We ran r²SCAN molecular dynamics on a struck Sb lattice atom in GaSb (F-43m) (E_PKA = 13.1 eV, single run, coordination 4 Ga, 144-atom box, 0 K, recoil angle ≈3° to [100] and 52° to a PKA-to-neighbor bond vector, impact parameter b = 2.0 Å for Ga 4.7 Å ahead) and found that its displacement of the primary knock-on atom from its lattice site at 864.98 fs is 1.57 Å, its displacement of the primary knock-on atom from its lattice site at 1292.48 fs is 2.34 Å and its displacement of the primary knock-on atom from its lattice site at 1937.48 fs is 2.51 Å.
When a struck B lattice atom in BN (hexagonal BN structure, bonded to 3 N, 192-atom cell at 0 K, at r2SCAN+rVV10's lattice, kicked about 3° off [0001], 88° from pointing at a bonded neighbour, on a line that passes 0.2 Å from the N atom 3.2 Å ahead, one trajectory after a recoil of 39.1 eV) is calculated with r²SCAN molecular dynamics, the displacement of the primary knock-on atom from its lattice site at 22.97 fs is 2.17 Å, the displacement of the primary knock-on atom from its lattice site at 34.95 fs is 1.48 Å, the displacement of the primary knock-on atom from its lattice site at 50.59 fs is 0.26 Å, the displacement of the primary knock-on atom from its lattice site at 76.27 fs is 0.44 Å, the displacement of the primary knock-on atom from its lattice site at 114.59 fs is 0.55 Å and the displacement of the primary knock-on atom from its lattice site at 171.14 fs is 0.79 Å.